AgPdY2 (Fm-3m) by DFT (r2SCAN) → formation energy from the elements -0.6 eV/atom
Ag2Ge2Sm (I4/mmm) by DFT (r2SCAN) (remark: 4f moments left out) → magnetization M 0.0 Bohr magnetons per atom
AgCsPd2 (R-3m) by DFT (r2SCAN) → atomic volume 22 Å^3/atom
Rh(111)-supported Rh3Cu at a temperature of 170 °C by RPBE → d-band centroid -1.66 eV, lowest swap energy with the first subsurface layer 0.30 eV